Simulation summary

DD-PBE0 on HSE06 geometries predicts that a calcium-for-gallium substitution neighboring a lithium-for-gallium substitution in wurtzite gallium(III) nitride (space group P6$_3$mc) (charge -2, spin 1/2, about Cs symmetry, nucleus: Ga with 4 N at 1.90 to 1.96 Å, 1.9 Å from the atom with the most spin, mean of 2 alike) (remark: the isotropic part lacks core polarization) has a Fermi contact term for ⁶⁹Ga of -99.9 MHz and an anisotropic part (A∥ − a$_{iso}$)/2 of the ⁶⁹Ga hyperfine interaction of -1.42 MHz.